| Compound | Space group | System | Functional | Remark | Result |
|---|---|---|---|---|---|
| ScAuSn | - | (10-10) film, about 8 Å thick (on the ordered crystal's own axes) | LDA | - | DOS within ~0.2 eV of EF 0.696 states/eV per atom |
| Ca6SO2Cl6 | P-31m | - | HISS | doubtful: it includes the strain energy of another functional's geometry | E_mix (ref. Ca2SCl2 and Ca2OCl2, both P-3m1) 37.37 meV atom⁻¹ |
| Al5Ga | #187 | Sn on the Ga site, 1/4 substitution | r²SCAN+D3(BJ) | - | substitutional energy 0.8 eV |
| HgSb2 | #141 | (110) face, 10.3 Å thick film | rMS-RPBEl | doubtful | DOS within ~0.2 eV of EF 0.417 states/eV per atom |
| rhombohedral potassium niobium oxide | #160 | Mn on the Nb site, 1/7 substitution | PBEsol | - | substitutional energy 6.1 eV |
| Ca3Mg4 | #176 | (0001) face, 5.4 Å thick film | LDA | doubtful: it includes the strain energy of another functional's geometry | γ_surf 0.7 J m⁻² |
| NaTlSbCl6 | P312 | neutral Tl interstitial, 27-atom cell | PBEsol | - | DOS within ~0.4 eV of EF 0.037 states/eV per atom |
| AsCaNNi | #129 | (100) face, 7.3 Å thick film | LDA | - | work function φ 3.1 eV |
| LaMg10Pd2 | #2 | neutral H interstitial, 26-atom supercell | r2SCAN | - | maximum host-atom displacement 0.142 Å |
| WNiSi | Pnma | (001) surface, 6.9 Å film | HISS | doubtful: it includes the strain energy of another functional's geometry | γ_surf 3.1 J m⁻² |
| Co4NiSi5 | #83 | Ag on the Ni site, 1/4 substitution | PBEsol | - | DOS within ~0.4 eV of EF 0.554 states/eV per atom; spin polarisation of the electronic states near the Fermi level -2.80 %; total magnetic moment per cell 2.76 μB; highest spin magnetic moment among all atomic sites 0.186 μB |
| Ge4SeSn3Te6 | #160 | P on the Se site, 1/4 substitution | HSE06 | - | calculated largest spacing between adjacent energy levels near the Fermi level 0.276 eV; calculated HOMO-LUMO energy gap ΔEHL 0.000 eV |
| AuCu2Lu4Pd | #6 | - | HSE06 | - | enthalpy of formation -0.6 eV atom⁻¹ |
| MoWRh6Al4 | I4/mmm | - | r2SCAN | - | V/N 14 Å3/atom |
| Bi3Cs4Na4SbTl4 | #160 | - | PBEsol | - | enthalpy of formation -0.3 eV atom⁻¹ |
| AgInLaSr | - | (110)-oriented slab, thickness ≈ 8 Å, Zn substituted for the outermost In | HISS+SOC | - | DOS within ~0.2 eV of EF 0.652 states/eV per atom |